Simulation summary

Calculations on Zr3GeO8 (space group I-42m) with r2SCAN meta-GGA yield a B_0 of 219 GPa.
Calculations on Te2I (space group Pmmm) with optB86b-vdW yield a formation enthalpy of 0.0 eV/atom.
Calculations on YBiO2Cl2 (space group P21/m) with r2SCAN+D4 yield a formation enthalpy of -2.5 eV/atom.
With r2SCAN meta-GGA, we obtain for CaLaH5 (space group R-3m) a formation enthalpy of -0.7 eV/atom.
Calculations on LiLuMgN2 (space group P3m1, No. 156) with DD-r2SCANH with spin-orbit coupling yield a theoretical energy gap of 3.8 eV.
Calculations on ScRh4Ge2 (space group P4_2/mnm, No. 136) with r2SCAN meta-GGA yield a magnetic moment per atom of 0.0 Bohr magnetons per atom.
With HSE06 hybrid DFT, we obtain for Rb2GeCl2F4 (space group I4/mmm, No. 139) a formation enthalpy of -2.4 eV/atom.
With r2SCAN+rVV10, averaged at 300 K, we obtain for Pb4OSe3 (space group Pmmn) a mean hole effective mass m_h* of 0.37 m₀.